Computed values

ZrTiTe [P4/nmm, tetragonal] by r2SCAN+rVV10 -> volume 23 Å³ per atom
YRhIr [Imma, orthorhombic] by DFT-r2SCAN -> density 12.01 g/cm³, energy above competing phases -7 meV/atom, cohesive energy 6.39 eV/atom, states at Fermi level 0.49 per eV per atom
DyBO3 [Ama2] by r2SCAN+rVV10 (remark: 4f moments left out) -> magnetic moment 0.0 μB per atom
KFeSi$_{2}$O$_{6}$ [Fdd2, orthorhombic] by DFT-PBE -> magnetic moment 0.0 μB per atom